First-principles data

monoclinic HfO2(001) after fluorination, with 7.6 F atoms/nm² in bridge sites, F atom (bonded to C; one of 2 alike) of intact adsorbed CHF3, areal coverage of 0.95 per square nanometer / r²SCAN+rVV10 (remark: one of several forms of this termination; the surface is metastable, as it has a lower form) / d_F-C 1.32 Å / z − z(top heavy atom of the adsorbate-free surface) 3.0 Å
one Mn atom adsorbed on 2% biaxially tensile-strained free-standing pristine monolayer h-BN, at the saddle point for penetration through the sheet / r²SCAN+rVV10 / sheet distortion energy (E_dist) 11.42 eV